Simulation summary

Calculations on MgCu2SiS4 [Pmn21] with DFT-PBE yield a net magnetic moment of 0.0 μB per atom. Calculations on AuRbS [Pnma] with r2SCAN+rVV10 yield a net magnetic moment of 0.0 μB per atom.